First-principles data

At the LAK on r2SCAN geometries level, an O atom (bonded to 3 Ga at 1.84 to 1.91 Å) in amorphous oxide of In and Ga in the atomic ratio 1:2 (quenched, defect-free, sample ID 8) (remark: such values missed their lab check; a learned potential made the glass) shows a C_Q(¹⁷O) of 5.51 MHz. At the harmonic transition-state theory on rev-vdW-DF2 level, the reaction SiH₄* → SiH₃* + H* on Si-terminated TaSi₂(101̄2) precovered with 3.9 N(CH₃)₂ per nm² (surface cell area 1.53 nm²) (remark: this method missed its lab check on clean surfaces' barriers; the layer rearranges into a higher form than its reference, and a lower one may exist) shows a log10(k_f/s⁻¹) at 200 °C of 12.9, a log10(k_f/s⁻¹) at 300 °C of 13.0, a log10(k_f/s⁻¹) at 400 °C of 13.0 and a log10 of the probability of reaction per impinging gas molecule at 300 °C, provided the layer does not block it of -1.6. At the harmonic transition-state theory on optB88-vdW//rev-vdW-DF2 level, the surface reaction AlH₂(N(CH₃)₂)(ads) → AlH₂(ads) + N(CH₃)₂(ads) on Ni₂Al₃(101̄1) with Al termination (remark: the same calculation in rev-vdW-DF2 missed its lab check on barriers; only an estimate, as no saddle converged) shows a log10(k_f/s⁻¹) at 200 °C of 5.2, a log10(k_f/s⁻¹) at 300 °C of 6.6, a log10(k_f/s⁻¹) at 400 °C of 7.5, a log₁₀(k_−1/s⁻¹), reverse step, per site with θ = 1 for each reacting adsorbate, T = 300 °C of 7.7 and a log10 of the fraction of gas-phase collisions with the surface that lead to reaction at 300 °C of 0.0. At the r2SCAN+rVV10//rev-vdW-DF2 level, CH₃CH₂C* → CH₃CHC* + H* on Rh(100) (remark: the same calculation in rev-vdW-DF2 missed its lab check) shows an E_TS − E_IS, with the adsorbed reactant as initial state of 0.57 eV. According to r2SCAN meta-GGA, a defect pair of a Si-on-N antisite defect and Al on the Si site in β-trisilicon tetranitride (N site with Si coordination number 3 and average bond distance 1.74 Å, supercell moment 0 μB for charge 0, 1 μB for charge -1, metastable atomic arrangement for charge 0) (remark: one charge is never the lowest (negative U); the pair isn't bound at some charges; such barriers missed their lab check, and real ones can be far lower) has a classical electron capture barrier at charge 0 from the configuration coordinate diagram of 0.50 eV, a Marcus-theory energy barrier to electron capture, initial charge 0 of 0.42 eV, a classical h⁺ capture barrier (CCD curve crossing, q_initial = -1) of 0.65 eV and an E_b (Marcus), hole capture, q = -1 of 0.30 eV. According to DD-r2SCAN, a H interstitial in cubic yttrium(III) oxide (total spin moment of 0 μB in the +1 charge state and 1 μB in the 0 charge state) (remark: one charge is never the lowest (negative U); such values missed their lab check) has a lattice relaxation energy in charge state +1, starting from the relaxed structure of charge state 0 of 1.43 eV, a Huang–Rhys factor in charge state +1, starting from the geometry of charge state 0 of 38, a ħΩ (charge +1, +1/0 configuration coordinate) of 34 meV and a ħΩ (charge 0, +1/0 configuration coordinate) of 34 meV. At the HSE06 on r2SCAN+rVV10 geometries level, the polar Pca2₁ phase of Hf₀.₅Zr₀.₅O₂ with 9.38 cat.% Y and 9.38 cat.% V (zero pressure, single Hf₁₃Zr₁₃Y₃V₃O₆₄ SQS realization, lowest switching path found with all atoms free to move independently, 32 f.u.) (remark: the polar phase is strongly distorted) shows a calculated energy gap (at the transition state) of 3.5 eV. According to RPBE//r2SCAN+rVV10, the reaction Zn(C2H5)2(g) → ZnC2H5* + C2H5* (dissociative adsorption; ZnC2H5 goes to the As atom and C2H5 to the In atom) at two bonded surface atoms (bare In and bare As) on clean InAs(110) surface (1.57 nm² surface cell) (remark: not checked against measurements) has an energy of adsorption before reaction, with negative values for bound states of 0.42 eV and a product energy referenced to the separated reactants of -0.08 eV. At the r2SCAN with a full core hole level, an O atom (neighbours Ga at 1.84 Å (which has 4 O), Zn at 1.90 Å (4 O), Zn at 1.91 Å (4 O); 3.25 Å from the defect) at an O vacancy (charge 0; the missing O was bonded to 2 In and 1 Ga; nearest metals In at 1.3 Å, In at 1.8 Å, Ga at 2.9 Å, Zn at 3.3 Å and Zn at 3.5 Å) in amorphous In-Ga-Zn oxide (In:Ga:Zn = 1:3:2) (1 eV broadening, energy scale calibrated to ZnO's measured peak) (remark: not checked against measurements; a learned potential made the glass) shows an O K-edge absorption cross section at the 1st of 3 peaks of 1.23 Mb, a maximum cross-section σ_max of O K-edge absorption peak 2 of 3 of 0.86 Mb and an O K-edge XANES peak cross-section (peak 3 of 3) of 0.48 Mb. According to LAK on r2SCAN geometries, an O atom (neighbours Ga at 1.85 Å (which has 4 O), In at 2.11 Å (6 O), In at 2.19 Å (4 O); 2.78 Å from the defect) at interstitial H (charge -1; as H on metal; nearest metals In at 1.8 Å, In at 1.9 Å, In at 3.1 Å, In at 3.3 Å and Ga at 3.4 Å) in amorphous In-Ga-Zn oxide (In:Ga:Zn = 3:1:1) (remark: such values missed their lab check; a learned potential made the glass; usually not the lowest form at this charge) has a C_Q(¹⁷O) of -4.19 MHz and an electric-field-gradient (EFG) asymmetry η of 0.83. According to r2SCAN meta-GGA, Hf on La's site in hexagonal La2O3 (P-3m1) (net spin 1 μB at charge 0 and 0 μB at charge -1, in a metastable form at charge 0) (remark: one charge is never the lowest (negative U)) has a mass-weighted structural difference ΔQ = (Σ m_i ΔR_i²)^½ between charge states 0 and -1 of 2.19 amu^½ Å and a max. atomic displacement, 0/-1 of 0.09 Å. At the TASK level, N on O's site near the interface of SiO2 on the polar faces of GaN (2.6 Å into the amorphous SiO2 from interface 2, the N face, (000-1), of GaN against SiO2, at a site bonded to 2 Si) (remark: one site in one model; shallow levels aren't counted; includes a wider rearrangement of the stack; a more oxidized form may be more stable) shows an equilibrium trap charge state with the Fermi level at E_v of GaN of 3 e and an equilibrium charge state with E_F at the conduction band edge of GaN of -1 e. According to binary-encounter-Bethe (BEB) theory on G0W0 levels//ωB97X-D3(BJ), gaseous Ru(C2Me2)(CO)3 (name: (2-butyne)tricarbonylruthenium) (remark: not checked against measurements) has a maximum total EI cross section of 25.5 Å² and an electron energy at the ionization cross section maximum of 80 eV. According to rev-vdW-DF2//r2SCAN+rVV10, the reaction O-Si(OEt)3* + H2O → O-Si(OH)(OEt)2* + EtOH (co-reactant's ligand exchange; following O-H* + Si(OEt)4 → O-Si(OEt)3* + EtOH; the grafted Si is bonded to two O of the surface) on hydroxylated monoclinic HfO₂(1̄11) with 2.3×10¹⁴ cm⁻² terminal and 2.3×10¹⁴ cm⁻² bridging OH groups (1.31 nm² surface cell) (remark: r2SCAN+rVV10 missed its lab check on barriers; a higher saddle may lie on the way; other bonds change too; the barrier may be largely the molecule's release from another site) has an energy barrier of the reverse surface reaction, from adsorbed products of 0.49 eV. According to r2SCAN meta-GGA, a Zn atom (bonded to 4 O; to 3 O without the defect; 2.57 Å from the defect) at interstitial H (charge -1; as a hydroxyl; nearest metals Zn at 2.4 Å, Zn at 2.6 Å, Zn at 2.6 Å, Zn at 2.6 Å and Zn at 2.7 Å) in amorphous oxide of Ga and Zn in the atomic ratio 1:2 (remark: such values missed their lab check; a learned potential made the glass; metals trap two of the electrons, and in HSE06 such forms are almost never as stable as charge +1; includes a lasting rearrangement of the glass) has a nuclear quadrupole coupling constant C_Q of ⁶⁷Zn of -29.1 MHz and an electric-field-gradient (EFG) asymmetry η of 0.70. At the rev-vdW-DF2 on r2SCAN+rVV10 geometries level, the reaction Si-CH3 + HBr → Si-Br + CH4 of one molecule with one Si-CH3 bond in organosilicate glass (SiCOH) with one methyl group to three Si (modelled as Si30C10O55H30) (at one 1.83 Å bond picked as typical, with the attacked Si bonded to 3 O and 1 C, and the leaving C to 3 H and 1 Si at angles of 110°, 111° and 111° to the bond) (remark: not checked against measurements; the glass is a bond-switching model) shows a ΔE(free molecule + empty glass → pre-reaction complex) of -0.10 eV.